Simulation summary

magnesium cadmium silicide (MgCd$_7$Si$_4$) [P-43m, cubic] / HSE06 / D(E) averaged from about 0.4 eV below to about 0.4 eV above E$_F$ 0.135 states/eV per atom
Ru-Co-Cu compound Ru$_2$Co$_4$Cu [P3m1, trigonal], Al$_{\mathrm{Co}}$ center (site 6 of 8), Al doping level: 12.5% / vdW-DF / D(E) averaged from about 0.4 eV below to about 0.4 eV above E$_F$ 1.034 states/eV per atom / spin polarization near E$_F$ -29.42 % / net μ$_{spin}$ per cell 10.02 μB / largest on-site spin moment 1.649 μB
Hf$_3$C$_2$Sn [P6$_3$/mmc, hexagonal], Al$_{\mathrm{Sn}}$ center, sublattice concentration 1/6 / PBEsol / D(E) averaged from about 0.4 eV below to about 0.4 eV above E$_F$ 0.236 states/eV per atom
tantalum platinum selenide (TaPt$_3$Se$_8$) [P-3m1, trigonal], neutral v$_{\mathrm{Se}}$ center (site 2 of 4), supercell size: 36 atoms / HSEsol / D(E) averaged from about 0.4 eV below to about 0.4 eV above E$_F$ 0.245 states/eV per atom
Sn$_8$Ge$_7$Si [P3m1, trigonal], neutral Si$_{\mathrm{Ge}}$ center (site 6 of 7), supercell size: 48 atoms / r2SCAN+SOC (remark: doubtful) / D(E) averaged from about 0.4 eV below to about 0.4 eV above E$_F$ 0.125 states/eV per atom
Ba-In-Al compound Ba$_2$In$_5$Al$_3$ [P-4m2, tetragonal], neutral v$_{\mathrm{In}}$ center (site 3 of 4), supercell size: 30 atoms / r2SCAN+SOC / D(E) averaged from about 0.4 eV below to about 0.4 eV above E$_F$ 0.298 states/eV per atom
tantalum niobium tungsten sulfide (Ta$_2$NbWS$_8$) [Pmm2, orthorhombic], As$_{\mathrm{S}}$ center (site 4 of 4), sublattice concentration 1/32 / MS-PBEl / D(E) averaged from about 0.4 eV below to about 0.4 eV above E$_F$ 0.535 states/eV per atom
ScAsTe [P4/nmm, tetragonal] / PBEsol / D(E) averaged from about 0.4 eV below to about 0.4 eV above E$_F$ 0.317 states/eV per atom
GaBPSb [Cm, monoclinic], Ge$_{\mathrm{P}}$ center (next to 1 B), sublattice concentration 1/6 / r2SCAN+SOC / D(E) averaged from about 0.4 eV below to about 0.4 eV above E$_F$ 0.112 states/eV per atom
Ga3AlN3As [Cm] / LDA / D(E) averaged from about 0.4 eV below to about 0.4 eV above E$_F$ 0.045 states/eV per atom
calcium copper oxide (Ca$_2$CuO$_3$) [Immm, orthorhombic] / HSE06 / D(E) averaged from about 0.4 eV below to about 0.4 eV above E$_F$ 0.097 states/eV per atom
titanium tantalum molybdenum sulfide (Ti$_2$TaMoS$_8$) [Imm2, orthorhombic] / LDA (remark: doubtful: the average over energy may be far from the value at the Fermi level itself, and can even change the other way) / D(E) averaged from about 0.4 eV below to about 0.4 eV above E$_F$ 0.481 states/eV per atom